Computed values

- Sr₅Ga₅Bi (P6̄m2, hexagonal), In-for-Bi substitution, sublattice concentration 1/4: SG4 density of states within about 0.4 eV of the Fermi level 0.345 states/eV per atom
- NbW₃Se₈ (Pmm2, orthorhombic), Cl-for-Se substitution (site 2 of 4), sublattice concentration 1/16: GFN1-xTB (tight binding) density of states within about 0.4 eV of the Fermi level 0.282 states/eV per atom
- La₂Pd₅Ge₂ (P4/mmm, tetragonal), neutral Ge-on-Pd antisite defect (14-fold site), 36-atom simulation cell: TASK density of states within about 0.4 eV of the Fermi level 0.355 states/eV per atom
- PdPt₂F₉ (P321, trigonal): r2SCAN density of states within about 0.4 eV of the Fermi level 0.413 states/eV per atom
- Mn₂Ni₅Ge (Pbam, orthorhombic): r2SCAN density of states within about 0.4 eV of the Fermi level 0.414 states/eV per atom, spin polarisation near the Fermi level -9.60 %, largest spin moment on one atom 3.724 μB
- TaSiC₂ (P4̄m2, tetragonal), Zr-for-Ta substitution, sublattice concentration 1/8: MVS density of states within about 0.4 eV of the Fermi level 0.228 states/eV per atom
- HfCu2Al (P63/mmc), neutral Al-on-Hf antisite, 32-atom cell: r²SCAN+D3(BJ)-ATM density of states within about 0.4 eV of the Fermi level 0.354 states/eV per atom
- Mn₆Ge₂P (P6̄2m, hexagonal), neutral missing Ge atom, 27-atom simulation cell: r²SCAN+rVV10 density of states within about 0.4 eV of the Fermi level 0.394 states/eV per atom, spin polarisation near the Fermi level -44.05 %, net spin moment of the cell 56.3 μB, largest spin moment on one atom 3.547 μB